DFT results

At the HSE06 level, Ag substituting for Li (site 1 of 2) in Li2ZnSnSe4 in Pc (1 in 8) shows a unit cell dimension a of 6.766 Å, a unit cell dimension b of 7.092 Å, a c-axis length of 10.79 Å, an average nearest-neighbor distance at the 4-coordinate dopant site of 2.666 Å and a relative change in volume per atom of 0.898 %. According to r2SCAN+rVV10, CaZn5Zr4 in P4/mmm, #123 has a heat of formation of -0.29 eV/atom.